## Ba26TmO26N (Imm2)
r²SCAN0 results
formation energy: -2.70 eV atom⁻¹